| formula | space group | functional | incompressibility [GPa] |
|---|---|---|---|
| RaTaO3 | Pm-3m, cubic | r2SCAN | 191 |
| LiMo3Re3Te8 | P1 | r2SCAN+rVV10 | 53 |